Simulation summary

An O atom (bonded to 3 In; 3.16 Å from the defect) at an O vacancy holding one H (charge +1; as H on metal; the missing O was bonded to 2 In and 2 Zn; nearest metals Zn at 2.0 Å, In at 2.1 Å, In at 2.1 Å, Ga at 3.7 Å and Ga at 3.7 Å) in amorphous oxide with a metal composition of In:Ga:Zn = 5:1:6 was studied in HSE06 on r2SCAN geometries (remark: such values missed their lab check; a learned potential made the glass; includes a lasting rearrangement of the glass), where its oxygen-17 quadrupolar coupling C_Q equals 4.62 MHz.

An O atom (bonded to 1 In and 3 Ga at 1.91 to 2.16 Å) in a-In-Ga-O (cation ratio In:Ga = 1:2) (defect-free quenched configuration #5) was studied in r2SCAN with semicore states (remark: such values missed their lab check; a learned potential made the glass), where its oxygen-17 quadrupolar coupling C_Q equals -1.85 MHz.

An O atom (bonded to 1 In, 1 Ga and 1 Zn at 1.81 to 2.06 Å) in amorphous oxide with a metal composition of In:Ga:Zn = 1:2:1 (defect-free quenched configuration #5) was studied in LAK on r2SCAN geometries (remark: such values missed their lab check; a learned potential made the glass), where its oxygen-17 quadrupolar coupling C_Q equals 4.86 MHz.

An O atom (bonded to 3 In and 1 Ga; 3.24 Å from the defect) at an O vacancy holding one H (charge +1; as H on metal; the missing O was bonded to 3 In and 1 Zn; nearest metals In at 2.0 Å, Zn at 2.0 Å, In at 2.3 Å, In at 2.4 Å and Ga at 3.2 Å) in amorphous In-Ga-Zn oxide (In:Ga:Zn = 2:1:1) was studied in r2SCAN (remark: such values missed their lab check; a learned potential made the glass), where its oxygen-17 quadrupolar coupling C_Q equals -1.79 MHz and its EFG asymmetry parameter η equals 0.44.

Within LAK on r2SCAN geometries, an O atom (bonded to 2 In and 2 Ga at 1.90 to 2.62 Å) in amorphous oxide with a metal composition of In:Ga:Zn = 3:1:1 (defect-free quenched configuration #7) (remark: such values missed their lab check; a learned potential made the glass) is found to have an oxygen-17 quadrupolar coupling C_Q of 4.58 MHz.

Within LAK on r2SCAN geometries, an O atom (bonded to 1 In and 2 Zn; 3.91 Å from the defect) at an O vacancy holding one H (charge -1; as H on metal; the missing O was bonded to 1 In, 1 Ga and 1 Zn; nearest metals Ga at 1.5 Å, Zn at 1.9 Å, In at 2.0 Å, Zn at 3.4 Å and Zn at 3.7 Å) in amorphous oxide with a metal composition of In:Ga:Zn = 2:1:2 (remark: such values missed their lab check; a learned potential made the glass; it may ionize in a larger cell; metals trap two of the electrons, and in HSE06 such forms are almost never as stable as charge +1) is found to have an oxygen-17 quadrupolar coupling C_Q of 3.57 MHz.

An O atom (bonded to 1 In, 2 Ga and 1 Zn; 3.28 Å from the defect) at an O vacancy (charge 0; the missing O was bonded to 2 In, 1 Ga and 1 Zn; nearest metals Ga at 1.5 Å, In at 2.1 Å, In at 2.6 Å, Zn at 2.9 Å and Zn at 3.0 Å) in amorphous oxide with a metal composition of In:Ga:Zn = 3:2:1 was studied in r2SCAN (remark: such values missed their lab check; a learned potential made the glass), where its oxygen-17 quadrupolar coupling C_Q equals 1.64 MHz and its EFG asymmetry parameter η equals 0.78.

An O atom (bonded to 3 In; 3.64 Å from the defect) at an O vacancy holding one H (charge -1; as H on metal; the missing O was bonded to 4 In; nearest metals In at 1.8 Å, In at 2.1 Å, In at 2.5 Å, In at 2.5 Å and Ga at 3.4 Å) in amorphous oxide with a metal composition of In:Ga:Zn = 4:1:1 was studied in r2SCAN (remark: such values missed their lab check; a learned potential made the glass; it may ionize in a larger cell; metals trap two of the electrons, and in HSE06 such forms are almost never as stable as charge +1; the sign means little, as η is near 1), where its oxygen-17 quadrupolar coupling C_Q equals 2.88 MHz and its EFG asymmetry parameter η equals 0.91.

Within r2SCAN with semicore states, an O atom (bonded to 1 In and 2 Ga at 1.83 to 2.49 Å) in a-In-Ga-O (cation ratio In:Ga = 3:1) (defect-free quenched configuration #7) (remark: such values missed their lab check; a learned potential made the glass) is found to have an oxygen-17 quadrupolar coupling C_Q of 5.56 MHz.

An O atom (bonded to 2 Ga and 1 Zn; 3.08 Å from the defect) at interstitial H (charge -1; as H on metal; nearest metals Ga at 1.6 Å, Ga at 2.3 Å, Ga at 2.8 Å, Ga at 2.9 Å and Zn at 3.0 Å) in a-Ga-Zn-O (cation ratio Ga:Zn = 5:1) was studied in r2SCAN (remark: such values missed their lab check; a learned potential made the glass; usually not the lowest form at this charge), where its oxygen-17 quadrupolar coupling C_Q equals 6.40 MHz and its EFG asymmetry parameter η equals 0.07.

An O atom (bonded to 2 In and 2 Zn at 2.06 to 2.16 Å) in a-In-Zn-O (cation ratio In:Zn = 2:1) (defect-free quenched configuration #5) was studied in LAK on r2SCAN geometries (remark: such values missed their lab check; a learned potential made the glass), where its oxygen-17 quadrupolar coupling C_Q equals -1.66 MHz.

Within r2SCAN with semicore states, an O atom (bonded to 2 Ga and 1 Zn at 1.81 to 1.96 Å) in a-Ga-Zn-O (cation ratio Ga:Zn = 1:1) (defect-free quenched configuration #5) (remark: such values missed their lab check; a learned potential made the glass) is found to have an oxygen-17 quadrupolar coupling C_Q of 4.82 MHz.

An O atom (bonded to 1 In and 3 Zn; 3.65 Å from the defect) at an O vacancy (charge 0; the missing O was bonded to 5 Zn; nearest metals Zn at 1.7 Å, Zn at 1.8 Å, Zn at 2.0 Å, Zn at 2.1 Å and Zn at 2.5 Å) in a-In-Zn-O (cation ratio In:Zn = 1:2) was studied in r2SCAN (remark: such values missed their lab check; a learned potential made the glass; it may ionize in a larger cell), where its oxygen-17 quadrupolar coupling C_Q equals -1.11 MHz and its EFG asymmetry parameter η equals 0.12.

An O atom (bonded to 1 In and 2 Ga; 3.38 Å from the defect) at an O vacancy holding one H (charge +1; as H on metal; the missing O was bonded to 3 In and 1 Zn; nearest metals In at 2.0 Å, In at 2.1 Å, Zn at 2.5 Å, In at 2.6 Å and Zn at 3.2 Å) in amorphous oxide with a metal composition of In:Ga:Zn = 2:1:3 was studied in HSE06 on r2SCAN geometries (remark: such values missed their lab check; a learned potential made the glass), where its oxygen-17 quadrupolar coupling C_Q equals 5.22 MHz.

An O atom (bonded to 3 Ga; 2.83 Å from the defect) at an O vacancy holding one H (charge +1; as H on metal; the missing O was bonded to 3 Ga; nearest metals Ga at 1.8 Å, Ga at 2.2 Å, Ga at 2.3 Å, Ga at 3.1 Å and Ga at 3.6 Å) in amorphous Ga2O3 (a-Ga2O3) was studied in LAK on r2SCAN geometries (remark: such values missed their lab check; a learned potential made the glass), where its oxygen-17 quadrupolar coupling C_Q equals 4.92 MHz.

Within HSE06 on r2SCAN geometries, an O atom (neighbours Ga at 1.90 Å (which has 4 O), Ga at 2.02 Å (5 O), Zn at 2.06 Å (4 O), Zn at 2.12 Å (4 O); 3.36 Å from the defect) at an O vacancy (charge +2; the missing O was bonded to 1 Ga and 2 Zn; nearest metals Zn at 1.8 Å, Zn at 1.8 Å, Ga at 2.9 Å, Zn at 3.1 Å and Zn at 3.5 Å) in a-Ga-Zn-O (cation ratio Ga:Zn = 1:5) (remark: such values missed their lab check; a learned potential made the glass) is found to have an oxygen-17 quadrupolar coupling C_Q of 3.30 MHz and an EFG asymmetry parameter η of 0.50.